Simulation summary

When K₂AgGeBr₅ (Cmc2₁, no. 36) is calculated with r2SCAN+rVV10 shifted to the HSE06 gap, the direct absorption onset at α = 1 μm⁻¹ is 3.63 eV, the computed offset of the absorption onset above the band gap is 0.68 eV, the direct absorption onset at α = 10 μm⁻¹ is 4.41 eV, the linear absorption coefficient (direct transitions, 589 nm) is 0.00 per μm and the ideal PCE at 0.5 μm absorber thickness (direct transitions only) is 0.8 %.